Within r2SCAN, against HSE06's band edges, a zinc dopant on an aluminum site in orthorhombic Al2Mo3O12 is found to have an acceptor ionization energy of 1.15 eV and a min(E_T − E_V, E_C − E_T) for the deepest defect level of 1.15 eV. Co2In3La9 (P-3m1) was studied in r²SCAN, where its calculated energy gap equals 0.00 eV. ordered GaSb0.875As0.125 (F-43m) was studied in r2SCAN+rVV10, where its average volume per atom equals 27.7 A^3/atom. Nb2B (I4/mcm) was studied in r²SCAN, where its formation energy from the elements equals -0.51 eV atom⁻¹. The (31-2) face of Mg4O5V (C2/m) (on: anion) was studied in r2SCAN+U+rVV10, where its energy of adsorption E_ad of H bound to an anion equals 1.73 eV. The (10-12) surface of CrRu3 (P63/mmc) was studied in r²SCAN, where its work function Φ equals 4.26 eV. O12V2Y5 (P-1) was studied in r2SCAN+U, where its formation energy from the elements equals -3.51 eV atom⁻¹. Within r2SCAN+rVV10, the (100) face of Ba2Bi2O5 (P21/c) is found to have an electron affinity χ from a semilocal functional of 2.70 eV and a semilocal IP of 4.96 eV. Within r2SCAN+rVV10, a neutral Ga vacancy in LiGa3As2Te2 (P-4m2) (Ga-rich) is found to have a ΔE_f of 3.16 eV. The (310) face of S2Sb3Te2 (C2/m) was studied in r2SCAN+rVV10, where its surface energy σ equals 0.22 J m-2. The (111) face of In3Pt12Ti (Im-3m) was studied in r²SCAN, where its surface energy σ equals 1.63 J m-2. Nb8Os (I4/mmm) was studied in r²SCAN, where its total magnetic moment per atom equals 0.00 μB/atom.